First-principles data

| Compound | Space group | System | Method | Remark | Electron effective mass m* [m_e] | measured |
|---|---|---|---|---|---|---|
| cubic AlBiO₆Sr₂ | Fm-3m | - | DFT-PBEsol | doubtful: the gap is so narrow that the bands may be inverted | 0.17 | - |
| quartz (silicon(IV) oxide) | P3₂21 | -1% equibiaxial strain in (0001) | DFT (r2SCAN) | doubtful: the differences between the cells may be largely numerical noise or rounding | 0.49 | SiO2 (amorphous): electron mass 0.5 m_e (film, tunnelling effective mass, thermally grown thin oxide, Fowler-Nordheim tunnelling) |
| As4P3Cl3 | Pc | +2.25% biaxial strain in the (001) plane | PBEsol+D3 | - | 0.53 | - |
| monoclinic ordered Ga₀.₂₅Al₀.₇₅N | C2/m | +1% equibiaxial strain in (001) | DFT-PBEsol | - | 0.28 | - |
| HfSi3C4 | P3m1 | at 1.5 GPa | GFN1-xTB (tight binding) | doubtful | 2.84 | - |
| Sr2CaTi2O7 | I4mm | - | DFT (r2SCAN) | - | 0.65 | - |
| Ge2Sn3SiN8 | Pm | +0.75% biaxial strain in the (100) plane | DFT-PBE | - | 0.17 | - |
| tetragonal BaO₆PbZr₂ | P4/mmm | uniaxial strain ε = +1.6% along [001] | DFT-PBEsol | doubtful | 0.88 | - |
| tetragonal bismuth tetrathiophosphate | I-4 | - | DFT (LDA) | - | 0.56 | - |
| monoclinic GeSi₂ | Cm | +1.5% strain along the [001] axis, no transverse cell relaxation | DFT-PBE | doubtful | 0.30 | - |
| tetragonal Mg₂N₂Sr | P4mm | uniaxial strain ε = -0.5% along [100] | DFT-PBEsol | - | 0.23 | - |
| trigonal Bi₂Sb₂SnTe₇ | P-3m1 | - | DFT (r2SCAN) | doubtful: the gap is so narrow that the bands may be inverted | 0.05 | - |
| monoclinic Cd₂Mg₃S₃Se₃Zn | Cm | uniaxial strain ε = +1.5% along [010] | DFT-PBE | - | 0.16 | - |
| orthorhombic ordered CsPbCl₁.₅I₀.₅Br | Pmm2 | +2% equibiaxial strain in (001) | DFT (r2SCAN) | - | 0.26 | - |
| chalcopyrite MgP₂Sn | - | - | DFT (LDA) | - | 0.10 | - |
| WMoTe4 | P-6m2 | at 6 GPa | r2SCAN+rVV10 | - | 0.38 | - |